First-principles data

* ligand redistribution Ga(C₂H₅)₃(g) + AlH₃(g) → GaH(C₂H₅)₂(g) + AlH₂(C₂H₅)(g): ωB97X-D3(BJ) Ga-C distance (reacting bond in the first reactant) 1.98 Å, Ga-C Mayer bond order (reacting bond in the first reactant) 1.01, Hirshfeld charge on the Ga in the first reactant 0.50 e, Al-H distance (reacting bond in the second reactant) 1.59 Å, Al-H Mayer bond order (reacting bond in the second reactant) 0.95, Hirshfeld charge on the Al in the second reactant 0.49 e
* interstitial H in amorphous In-Ga oxide (In:Ga = 1:5): HSE06 (relaxed in HSE06) (remark: a learned potential made the glass; not checked against measurements; in r2SCAN it would probably ionise first at some sites) standard deviation over sites of the lowest single-hop barrier (charge -1, H moves among the metals) 0.31 eV
* beta-Si₃N₄, hydrogen interstitial (Hᵢ), net charge +1 e: PBEsol on-site force constant of H (softest direction) 6.4 eV/Å², on-site force constant of H (intermediate direction) 6.4 eV/Å², on-site force constant of H (stiffest direction) 15.1 eV/Å²
* Ti substituting for Al at the Σ3 (112)[1-10] symmetric tilt grain boundary in CsCl-type RuAl, 4.59 solute atoms per nm²: PBEsol + Landauer transport (remark: the same calculation in r2SCAN missed its lab check on pure metals' clean boundaries; may not be converged) specific resistance added to the clean boundary's 0.095 fΩ m², specific resistance 0.717 fΩ m², mean electron reflection probability 49.5 %, Landauer conductance per area 0.6903 ×10¹⁵ S/m²
* MgCl₂(101̄4) slab, ligand transfer Cl* + HCOOH → HCOO* + HCl, which hands HCOO to a top Mg atom (originally bonded to 5 Cl), periodic surface cell, 1.56 nm² in area: RPBE//r²SCAN+rVV10 (remark: r2SCAN+rVV10 missed its lab check on barriers; a lower path may exist) activation barrier (from the adsorbed state) 0.89 eV, transition-state energy (relative to the separated reactants) 0.37 eV, reverse barrier (from the adsorbed products) 0.08 eV, overall barrier (largest rise from any state to a later one, desorption included) 0.89 eV
* V_O–Cl complex near the a-SiO₂/a-InGaZnO₄ interface, model 2, 0.5 angstroms inside the InGaZnO₄ (amorphous) from interface 2: r2SCAN (remark: one site in one model; shallow levels aren't counted; includes a wider rearrangement of the stack) stable charge across the gap of amorphous InGaZnO4 1 e
* reaction MoF6(g) + 7 SiH2Cl2(g) → MoSi2(s) + 7/2 SiCl4(g) + 3/2 SiF4(g) + 7 H2(g): r²SCAN+rVV10//rev-vdW-DF2 (remark: this method missed its lab check, putting depositions too far uphill) electronic reaction energy -8.59 eV, reaction free energy with each gas at 1 bar (200 °C) -10.13 eV, reaction free energy with each gas at 1 bar (300 °C) -10.39 eV, reaction free energy with each gas at 1 bar (400 °C) -10.67 eV
* gaseous WHF, name: fluorohydridotungsten: binary-encounter-Bethe (BEB) theory on Hartree-Fock orbitals with an ωB97M-V threshold (remark: not checked against measurements; Hartree-Fock's electronic state may differ from DFT's) total electron-impact ionization cross section at 10 eV 0.166 Å², total electron-impact ionization cross section at 12 eV 0.611 Å², total electron-impact ionization cross section at 15 eV 1.57 Å², total electron-impact ionization cross section at 20 eV 3.02 Å², total electron-impact ionization cross section at 30 eV 4.96 Å², total electron-impact ionization cross section at 50 eV 6.34 Å²
* bare Mo(110), MoCl5 adsorbed on a full inhibitor layer of aniline (bound by aniline → C6H6N* + ½ H2; 2.6 per nm²), less one molecule per cell,, 1.54 nm² cell: transition-state theory on rev-vdW-DF2//r²SCAN+rVV10 (remark: not checked against measurements; with estimated vibrations) Arrhenius activation energy of molecular desorption (400 °C) 5.76 eV, log10 of the rate constant of molecular desorption in s⁻¹ (250 °C) -37.5, log10 of the rate constant of molecular desorption in s⁻¹ (400 °C) -25.1, log10 of the rate constant of molecular desorption in s⁻¹ (550 °C) -17.2
* gas-phase dissociation Ta(NtBu)(NEtMe) → Ta(NEtMe) + NtBu: PBE0-D3(BJ)//ωB97X-D3(BJ) (remark: not checked against measurements) bond dissociation energy at 0 K 5.83 eV
* (0001) surface of fluorinated α-Al₂O₃, 15.3 F atoms/nm², ligand transfer F* + GeCl4 → Cl* + GeFCl3, which hands Cl to a top Al atom (originally bonded to 3 O and 3 F), periodic surface cell, 1.37 nm² in area: r²SCAN+rVV10 (remark: not checked against measurements; a surface atom is also pulled from its site) reaction energy (from the separated reactants to the adsorbed products, before desorption) 2.22 eV
* reaction chain-C6* → 2 CCC* on Ni-terminated δ-Ni2Si(100) (axes b < a < c), chain-C6: a chain of bare carbon atoms: RPBE//rev-vdW-DF2 (remark: the surface itself rearranges; a much lower path may exist) activation barrier from the adsorbed reactant 2.29 eV